First-principles data

Calculations on Na substituting for Sr in Sr2Rh3Sn (R-3m) (1 in 8) with HSE yield a density of states within about 0.4 eV of the Fermi level of 0.387 states/eV per atom.
With MS0, we obtain for Sb substituting for Te (site 2 of 2) in Pt2SSe2Te (Cm) (25% Sb) a density of states within about 0.4 eV of the Fermi level of 0.180 states/eV per atom.